## Ni₂Al₃ (No. 164), 0.2 at.% excess Al
PBEsol + transition-state theory with r2SCAN vibrations results
remark: the same calculation in r2SCAN missed its lab check on diffusion in compounds; leaves out a mechanism that could be faster; a lower path may exist
local Arrhenius slope −kB ∂ln D/∂(1/T) at 300 °C for net-transport, non-tracer D of Ni within the basal plane: 2.37 eV
common logarithm of the basal-plane net-transport diffusivity (not the tracer value) of nickel in cm²/s at 100 °C: -36.7
common logarithm of the basal-plane net-transport diffusivity (not the tracer value) of nickel in cm²/s at 300 °C: -25.5
common logarithm of the basal-plane net-transport diffusivity (not the tracer value) of nickel in cm²/s at 400 °C: -22.4